Task: estimate the r²SCAN result for tetragonal Na1 O9 Os3 [No. 123].
Answer: formation energy from the elements -1.19 eV atom⁻¹

Task: estimate the r²SCAN result for Cd3Ga4MoO12 [Ia-3].
Answer: formation energy from the elements -1.81 eV atom⁻¹

Task: estimate the HSE06 result for KLaO2 [P4/nmm].
Answer: formation energy from the elements -2.56 eV atom⁻¹

Task: estimate the GGA-PBEsol result for hexagonal Ag2 Ca3 Pb3 Zn1 [No. 187].
Answer: formation energy from the elements -0.37 eV atom⁻¹